First-principles data

Pd3Se2 [R32], (0001) surface, 5.2 Å film / DFT-r2SCAN / electronic density of states near the Fermi level (within about 0.2 eV): 0.997 states/eV per atom
TaTcIrAl(110) [F-43m], 8.7 Å film / HSE12s / electronic density of states near the Fermi level (within about 0.2 eV): 0.383 states/eV per atom
Ca₃MgIn(001) [Cmcm], 10.9 Å film / mBEEF / electronic density of states near the Fermi level (within about 0.2 eV): 0.613 states/eV per atom
Sr₂Ga₂Ge(010) [C2/m], 6.3 Å film / DFT-PBEsol / electronic density of states near the Fermi level (within about 0.2 eV): 0.552 states/eV per atom
W₂B [I4/mcm] / DFT-r2SCAN / electronic density of states near the Fermi level (within about 0.2 eV): 0.535 states/eV per atom
Au₃Cu(11-20) [R-3m], 8.5 Å film / r2SCAN+SOC / electronic density of states near the Fermi level (within about 0.2 eV): 0.322 states/eV per atom
Rh₂NiAl₄(0001) [R-3m], 20.0 Å film / DFT-r2SCAN / electronic density of states near the Fermi level (within about 0.2 eV): 0.313 states/eV per atom
LaZr₂Ir₂ [I4/mmm] / BEEF-vdW / electronic density of states near the Fermi level (within about 0.2 eV): 0.781 states/eV per atom
Ni₂B(001) [Pnma], 12.5 Å film / DFT-HSE06 / electronic density of states near the Fermi level (within about 0.2 eV): 0.377 states/eV per atom
Cu₃Sn(11-20) [P6₃/mmc], 5.5 Å film / r2SCAN+SOC / electronic density of states near the Fermi level (within about 0.2 eV): 0.339 states/eV per atom
PdAg₅Sn₂(11-20) [P3m1], 7.7 Å film / DFT-r2SCAN (remark: doubtful) / electronic density of states near the Fermi level (within about 0.2 eV): 0.349 states/eV per atom
Ta₅Ru₆Pt(010) [Immm], 10.2 Å film / HSE12s / electronic density of states near the Fermi level (within about 0.2 eV): 0.361 states/eV per atom
LaRu [P6₃/mmc] / DFT-HSE06 / electronic density of states near the Fermi level (within about 0.2 eV): 0.352 states/eV per atom / mean Fermi speed: 8.313 10⁵ m/s
TaCu2Al [P4mm], (110) surface, 6.0 Å film / DFT-r2SCAN / electronic density of states near the Fermi level (within about 0.2 eV): 0.590 states/eV per atom
Co₃AgCu₂(11-20) [P3m1], 3.8 Å film / optB88-vdW / electronic density of states near the Fermi level (within about 0.2 eV): 0.937 states/eV per atom / maximum site-projected spin moment: 1.901 μ_B
La₂Rh₂Bi(100) [P4/mbm], 11.5 Å film / DFT-r2SCAN (remark: doubtful) / electronic density of states near the Fermi level (within about 0.2 eV): 0.636 states/eV per atom